Compound  System  Theory  Result
first intermediate in the aqueous cleavage of the Sn-O bond of Sn(CH3)(OH)2-OSn(OH)2CH3 (a cluster model of a tin-oxo resist) by NH3  3 further explicit waters, etchant at 1 mol/L, a path on which the metal first binds the new group; at this point: with the bond whole and a new group other than water on the metal  B3LYP-D4/C-PCM  internuclear distance of the scissile Sn–O bond to the leaving group 2.004 Å; tin–nitrogen distance in the new bond 2.326 Å; entering group–reaction centre–leaving group bond angle 84 deg
gaseous SnOBr2  name: dibromooxotin  ωB97X-D3(BJ)  r(Sn-O) 1.809 Å; centre-to-ligand Sn–Br distance 2.421 Å; Br-Sn-Br bond angle 105 deg; Br–Sn–O angle 128 deg
the first transition state in the aqueous cleavage of the Sn-O bond of Sn(OH)3-OSn(OH)2CH3 (a cluster model of a tin-oxo resist) by HF  3 further explicit waters, etchant at 1 mol/L, a path on which the metal first binds the new group; at this point: Sn-F forms  B3LYP-D4/C-PCM  internuclear distance of the scissile Sn–O bond to the leaving group 1.964 Å; imaginary frequency (absolute value) 89 cm^-1; length of the forming Sn–F bond 2.931 Å; angle θ between the incipient bond and the bond to the leaving group (LG) 81 deg